{"compound": "orthorhombic CdSiP₂", "space_group": "Pna2₁, #33", "method": "DFT-PBEsol", "lowest optical-branch frequency at the BZ center (negative for an imaginary mode) [cm-1]": 56.04}
{"compound": "rhombohedral TlPbI₃", "space_group": "R3̄, #148", "method": "DFT-PBEsol", "lowest optical-branch frequency at the BZ center (negative for an imaginary mode) [cm-1]": 18.95, "relative permittivity ε_r (electronic contribution, averaged over directions)": 5.890, "mean long-wavelength refractive index": 2.427}
{"compound": "Nb10ReNi", "space_group": "I4/mmm", "method": "MACE-MPA-0 (machine-learned potential)", "lowest optical-branch frequency at the BZ center (negative for an imaginary mode) [cm-1]": 70.19}
{"compound": "tetragonal SrPtGe₃", "space_group": "I4mm, #107", "system": "in the SrNiGe₃ lattice", "method": "DFT-r2SCAN", "lowest optical-branch frequency at the BZ center (negative for an imaginary mode) [cm-1]": 99.68}
{"compound": "rhombohedral GeTe", "system": "P = 2 GPa", "method": "DFT-PBEsol", "lowest optical-branch frequency at the BZ center (negative for an imaginary mode) [cm-1]": 68.15, "phonon thermal conductivity along the c-axis at room temperature [W/mK]": 5.389, "experiment": "GeTe (R3m) at ambient pressure: thermal conductivity = 2.04 W/(m K) (lattice part)"}
{"compound": "trigonal In₅AlAs₃Bi₃", "space_group": "P3m1, #156", "system": "[112̄0] axis strained uniaxially by -1%", "method": "PET-OMat-S+D3(BJ) (machine-learned potential)", "lowest optical-branch frequency at the BZ center (negative for an imaginary mode) [cm-1]": 18.37}
{"compound": "ThSi2-type YSi₂", "method": "DFT-PBEsol", "lowest optical-branch frequency at the BZ center (negative for an imaginary mode) [cm-1]": 104.5}
{"compound": "rhombohedral InS", "space_group": "R3̄m, #166", "system": "(0001)-plane biaxial strain: -3%", "method": "PET-OMAD-S+D3(BJ) (machine-learned potential)", "lowest optical-branch frequency at the BZ center (negative for an imaginary mode) [cm-1]": 52.27}
{"compound": "tetragonal Sr₂BiH₂", "space_group": "I4/mmm, #139", "system": "in the Sr₂BiF₂ lattice", "method": "SevenNet-0 (machine-learned potential)", "lowest optical-branch frequency at the BZ center (negative for an imaginary mode) [cm-1]": 67.20}
{"compound": "tetragonal Al₃N₂P", "space_group": "I4̄m2, #119", "system": "in the Ga₃N₂P lattice", "method": "DFT-HSE06", "lowest optical-branch frequency at the BZ center (negative for an imaginary mode) [cm-1]": 189.0}
{"compound": "orthorhombic Cd₂Be₃S₃Se₂", "space_group": "Imm2, #44", "method": "PET-OMAD-S (machine-learned potential)", "lowest optical-branch frequency at the BZ center (negative for an imaginary mode) [cm-1]": 44.05}
{"compound": "orthorhombic K₂ZnSe₂", "space_group": "Ibam, #72", "system": "in the K₂ZnTe₂ lattice", "method": "DFT-r2SCAN", "lowest optical-branch frequency at the BZ center (negative for an imaginary mode) [cm-1]": 42.27}
{"compound": "orthorhombic Cs₃Au₂I", "space_group": "Immm, #71", "system": "[001] axis strained uniaxially by -2%", "method": "DFT-HSE06", "lowest optical-branch frequency at the BZ center (negative for an imaginary mode) [cm-1]": 26.38}
{"compound": "Ba2MnZn2As2O2", "space_group": "I4/mmm", "system": "-1% biaxial strain in the (001) plane", "method": "PET-OMat-S (machine-learned potential)", "lowest optical-branch frequency at the BZ center (negative for an imaginary mode) [cm-1]": 53.68}
{"compound": "tetragonal CaPdAlSi₂", "space_group": "I4̄m2, #119", "system": "(100)-plane biaxial strain: +1.2%", "method": "SevenNet-l3i5 (machine-learned potential)", "lowest optical-branch frequency at the BZ center (negative for an imaginary mode) [cm-1]": -34.77}
{"compound": "rhombohedral NbMoCN", "space_group": "R3m, #160", "system": "P = 5 GPa", "method": "PET-OMAD-S (machine-learned potential)", "lowest optical-branch frequency at the BZ center (negative for an imaginary mode) [cm-1]": 180.2}
{"compound": "Sr6Ag3AlSn2", "space_group": "C2", "system": "-1% uniaxial strain along [001]", "method": "DFT-r2SCAN", "lowest optical-branch frequency at the BZ center (negative for an imaginary mode) [cm-1]": -25.71}
{"compound": "orthorhombic InGaS₃", "space_group": "Cmc2₁, #36", "system": "(010)-plane biaxial strain: -0.75%", "method": "r²SCAN+D3(BJ)", "lowest optical-branch frequency at the BZ center (negative for an imaginary mode) [cm-1]": 42.39}
{"compound": "trigonal NaTlS", "space_group": "P3m1, #156", "method": "DFT-PBEsol", "lowest optical-branch frequency at the BZ center (negative for an imaginary mode) [cm-1]": 104.5, "relative permittivity ε_r (electronic contribution, averaged over directions)": 6.709, "orientation-averaged phonon thermal conductivity at room temperature [W/mK]": 1.164, "κ_L (⊥ c, 300 K) [W/mK]": 1.341, "phonon thermal conductivity along the c-axis at room temperature [W/mK]": 0.811, "lattice thermal conductivity (κ_xx + κ_yy + κ_zz)/3 at room temperature with one isotope per element [W/mK]": 1.165}
{"compound": "tetragonal BaIn₂AgZn", "space_group": "I4mm, #107", "system": "in the BaMg₂AgZn lattice", "method": "DFT-HSE06", "lowest optical-branch frequency at the BZ center (negative for an imaginary mode) [cm-1]": 72.11}
{"compound": "rhombohedral In₅NP₂As₂", "space_group": "R3m, #160", "system": "under biaxial strain of -2.4% in the (0001) plane, other dimensions fixed", "method": "MACE-MPA-0 (machine-learned potential)", "lowest optical-branch frequency at the BZ center (negative for an imaginary mode) [cm-1]": 31.05}
{"compound": "trigonal ordered In₀.₅Ga₁.₅NAs", "space_group": "P3m1, #156", "method": "DFT-HSE06", "lowest optical-branch frequency at the BZ center (negative for an imaginary mode) [cm-1]": 35.09}
{"compound": "PCl2Br", "space_group": "P1", "system": "on the lattice of AsCl2Br", "method": "DFT (LDA)", "lowest optical-branch frequency at the BZ center (negative for an imaginary mode) [cm-1]": 53.26}
{"compound": "MgSnCl6", "space_group": "R-3", "method": "MACE-MPA-0 (machine-learned potential)", "lowest optical-branch frequency at the BZ center (negative for an imaginary mode) [cm-1]": 83.62}